Computed values

ordered Cd₀.₆Zn₀.₄S (010) in Cm, 4.0-Å-thick slab by GGA-PBE → ionization energy 6.0 eV
ordered Ga₀.₂Al₀.₈P (100) in I-4, 4.3-Å-thick slab by GGA-PBEsol → ionization energy 5.8 eV
GaAl₂PAs₂ (11-20) in P3m1, 5.9-Å-thick slab by GGA-PBEsol → ionization energy 5.4 eV
boron antimonide, (110) surface slab, ca. 8 Å thick by r²SCAN → ionization energy 5.0 eV
boron arsenide in P6₃/mmc, nanosheet, 2-layer stack by r²SCAN → ionization energy 5.2 eV
indium gallium selenide (In₅GaSe₆), nanosheet by GGA-PBEsol (remark: doubtful) → ionization energy 5.9 eV
3R-LaCuO₂ (11-20), 3.8-Å-thick slab by HSE → ionization energy 5.0 eV
gold silver iodide (AuAgI₂) in R3m, (11-20) surface plane, 9.1-Å-thick slab by GGA-PBEsol (remark: doubtful: the cells may differ in a second way, such as a distortion that only some of them made, so their differences needn't come from the stated change) → ionization energy 5.7 eV